Calculated properties

Q: What does DFT (r2SCAN) give for CaPd2O2(SeO4) (P-1)?
A: The theoretical band gap E<sub>g</sub> is 0.00 eV.

Task: estimate the DFT (r2SCAN) result for CuSiO (C2) (spin polarization neglected).
Answer: theoretical band gap E<sub>g</sub> 0.00 eV

Task: estimate the DFT (r2SCAN) result for Na<sub>3</sub>Os<sub>5</sub>Pb<sub>2</sub> (P2<sub>1</sub>/c).
Answer: theoretical band gap E<sub>g</sub> 0.00 eV

Task: estimate the DFT (r2SCAN) result for NaMnFeO5 (Cmc21).
Answer: theoretical band gap E<sub>g</sub> 0.44 eV

Q: What does hybrid DFT (HSE06) give for Mo<sub>2</sub>B<sub>2</sub>O<sub>9</sub> (Pm)?
A: The theoretical band gap E<sub>g</sub> is 3.01 eV.

Q: What does r²SCAN+rVV10 give for Sc<sub>4</sub>MnCo<sub>6</sub>Si (P-3m1)?
A: The theoretical band gap E<sub>g</sub> is 0.00 eV.

Q: What does r²SCAN+rVV10 give for Ta<sub>2</sub>Te<sub>5</sub> (P6<sub>3</sub>/mmc)?
A: The theoretical band gap E<sub>g</sub> is 0.00 eV.

Q: What does hybrid DFT (HSE06) give for NaZnFeO<sub>3</sub> (Cc)?
A: The theoretical band gap E<sub>g</sub> is 4.01 eV.

Q: What does r²SCAN+U give for SrMnGeO5 (Cmce)?
A: The theoretical band gap E<sub>g</sub> is 2.27 eV.

Q: What does DFT (r2SCAN) give for Nb<sub>5</sub>Si<sub>2</sub> (C2/m)?
A: The theoretical band gap E<sub>g</sub> is 0.00 eV.

Task: estimate the r²SCAN+rVV10 result for CrHfTiO<sub>7</sub> (C2).
Answer: theoretical band gap E<sub>g</sub> 2.11 eV

Task: estimate the hybrid DFT (HSE06) result for K<sub>2</sub>Cd<sub>4</sub>MnO<sub>4</sub>(ClO<sub>4</sub>)(OH)<sub>8</sub> (P1).
Answer: theoretical band gap E<sub>g</sub> 1.76 eV